Computed values

PBEsol gives the band of the rock of CH3 bonded to C (mixed with the C-C stretch of CH3 bonded to C; the 2nd highest in wavenumber of 3 such; one mode per cell) at the reacting site after the step O-H* + SiMe3(OEt) → O-SiMe2(OEt)* + CH4 on SiO2 (amorphous, surface OH: 4.1 nm⁻²) (1.5 nm² cell) (remark: not checked against measurements; one small patch, and a learned potential made the glass; the product may have lower forms) an absolute IR intensity A per cell (E-field perpendicular to the surface) of 35 km/mol.